Simulation summary

DFT (r2SCAN) run on Ca2NbN3 (space group C2/c) finished: nearest neighbours (Nb–N) = 1.93 Å, nearest neighbours (Ca–N) = 2.36 Å
DFT (r2SCAN) run on CeNiGe (space group P63/mmc) finished: nearest neighbours (Ni–Ge) = 2.41 Å, nearest neighbours (Ce–Ni) = 3.07 Å
DFT (r2SCAN) run on BaSrZn2O2Te2 (space group P3m1) finished: nearest neighbours (Zn–O) = 1.89 Å, nearest neighbours (Sr–O) = 2.52 Å, nearest neighbours (Ba–O) = 2.56 Å, nearest neighbours (Zn–Te) = 2.68 Å
DFT (r2SCAN) run on PbMgF6 (space group R-3) finished: nearest neighbours (Mg–F) = 1.98 Å, nearest neighbours (Pb–F) = 2.07 Å
DFT (r2SCAN) run on Na2LiBe2F7 (space group P-421m) finished: nearest neighbours (Be–F) = 1.51 Å, nearest neighbours (Li–F) = 1.82 Å, nearest neighbours (Na–F) = 2.34 Å
r²SCAN+U run on inverse trirutile Cr2TeO6 finished: nearest neighbours (Te–O) = 1.93 Å, nearest neighbours (Cr–O) = 1.97 Å
r²SCAN+U run on grattarolaite (Fe3O3(PO4)) finished: nearest neighbours (P–O) = 1.52 Å, nearest neighbours (Fe–O) = 1.88 Å
r²SCAN+U run on double perovskite Ca2CoWO6 finished: nearest neighbours (W–O) = 1.92 Å, nearest neighbours (Co–O) = 2.09 Å, nearest neighbours (Ca–O) = 2.32 Å
r²SCAN+rVV10 run on Ge5As2Te8 (space group P-3m1) finished: nearest neighbours (As–Te) = 2.84 Å, nearest neighbours (Ge–Te) = 2.93 Å
DFT (r2SCAN) run on Ba2LuIrO6 (space group Fm-3m) finished: nearest neighbours (Ir–O) = 1.97 Å, nearest neighbours (Lu–O) = 2.17 Å, nearest neighbours (Ba–O) = 2.93 Å
DFT (r2SCAN) run on Ga2Ge2O7 (space group C2/m) finished: nearest neighbours (Ge–O) = 1.70 Å, nearest neighbours (Ga–O) = 1.93 Å
r²SCAN+rVV10 run on KNdTe2 (space group R-3m) finished: nearest neighbours (Nd–Te) = 3.18 Å, nearest neighbours (K–Te) = 3.50 Å
DFT (r2SCAN) run on rock-salt AgBr finished: nearest neighbours (Ag–Br) = 2.89 Å
r²SCAN+U run on ZnCrF6 (space group R-3) finished: nearest neighbours (Cr–F) = 1.83 Å, nearest neighbours (Zn–F) = 2.02 Å
DFT (r2SCAN) run on CuNi2O4 (space group Fd-3m) finished: nearest neighbours (Cu–O) = 1.93 Å, nearest neighbours (Ni–O) = 1.93 Å
DFT (r2SCAN) run on BaSr2F6 (space group I4/mmm) finished: nearest neighbours (Sr–F) = 2.53 Å, nearest neighbours (Ba–F) = 2.64 Å
DFT (r2SCAN) run on Ba3Ge6O12N2 (space group P-3) finished: nearest neighbours (Ge–O) = 1.70 Å, nearest neighbours (Ge–N) = 1.84 Å, nearest neighbours (Ba–O) = 2.81 Å
DFT (r2SCAN) run on Ba2SrMoO6 (space group C2/m) finished: nearest neighbours (Mo–O) = 1.92 Å, nearest neighbours (Sr–O) = 2.43 Å, nearest neighbours (Ba–O) = 2.69 Å
DFT (r2SCAN) run on Ga2IrO6 (space group Pnnm) finished: nearest neighbours (Ga–O) = 1.92 Å, nearest neighbours (Ir–O) = 1.92 Å
DFT (r2SCAN) run on Ca4SbAsO (space group I4mm) finished: nearest neighbours (Ca–O) = 2.30 Å, nearest neighbours (Ca–As) = 2.95 Å, nearest neighbours (Ca–Sb) = 3.18 Å
DFT (r2SCAN) run on Tm2Cu(SO4)2(TeO3)2 (space group P-1) finished: nearest neighbours (S–O) = 1.46 Å, nearest neighbours (Te–O) = 1.88 Å, nearest neighbours (Cu–O) = 1.94 Å, nearest neighbours (Tm–O) = 2.22 Å
DFT (r2SCAN) run on Ag6SnF12 (space group R-3) finished: nearest neighbours (Sn–F) = 1.98 Å, nearest neighbours (Ag–F) = 2.19 Å
r²SCAN+rVV10 run on BiSe2 (space group C2/m) finished: nearest neighbours (Se–Se) = 2.36 Å, nearest neighbours (Bi–Se) = 2.68 Å
DFT (r2SCAN) run on SrSc2O4 (space group Cmcm) finished: nearest neighbours (Sc–O) = 2.04 Å, nearest neighbours (Sr–O) = 2.43 Å
DFT (r2SCAN) run on CuAu-type NiPt finished: nearest neighbours (Ni–Pt) = 2.62 Å
DFT (r2SCAN) run on BaB2S4 (space group Cc) finished: nearest neighbours (B–S) = 1.79 Å, nearest neighbours (Ba–S) = 3.22 Å
DFT (r2SCAN) run on RbBO2 (space group R-3c) finished: nearest neighbours (B–O) = 1.32 Å, nearest neighbours (Rb–O) = 2.90 Å
DFT (r2SCAN) run on double perovskite Sr2AlTaO6 (space group Fm-3m) finished: nearest neighbours (Al–O) = 1.91 Å, nearest neighbours (Ta–O) = 1.98 Å, nearest neighbours (Sr–O) = 2.75 Å
r²SCAN+rVV10 run on YO(NO3) (space group Pcca) finished: nearest neighbours (N–O) = 1.19 Å, nearest neighbours (Y–O) = 2.20 Å
DFT (r2SCAN) run on LaCuO3 (space group Ama2) finished: nearest neighbours (Cu–O) = 1.81 Å, nearest neighbours (La–O) = 2.45 Å
r²SCAN+rVV10 run on TaS5 (space group P21/m) finished: nearest neighbours (S–S) = 2.00 Å, nearest neighbours (Ta–S) = 2.43 Å
r²SCAN+U run on La3TiO6 (space group Cmc21) finished: nearest neighbours (Ti–O) = 1.92 Å, nearest neighbours (La–O) = 2.36 Å